Simulation summary

r²SCAN gives the (100) surface of Fe3Pd4 [C2/m] (ending in Fe over Pd) a site-projected magnetic moment of the outermost Fe atoms of 3.35 μ_B and a site-projected magnetic moment of the outermost Pd atoms of 0.31 μ_B.
r²SCAN predicts that the monoclinic GdKO₃Pd(001) surface [C2/m] (terminated by K over O) has a site-projected magnetic moment of the outermost Gd atoms of 6.85 μ_B.
r2SCAN+U predicts that the monoclinic CaF₅Mn(102̄) surface [C2/c] (terminated by F over CaMnF₃) has a site-projected magnetic moment of the outermost Mn atoms of 3.21 μ_B.
r²SCAN predicts that the (103) surface of LaFe2Si2 [I4/mmm] (ending in Fe over Si) has a site-projected magnetic moment of the outermost Fe atoms of 2.58 μ_B.